Simulation summary

formula, space group, functional, calculated lowest direct bandgap [eV], calculated band gap with SOC [eV], calculated E_g^dir (with SOC) [eV]
BiGaIn2S6, "P21/m, monoclinic", HSE06, 2.76, 2.34, 2.41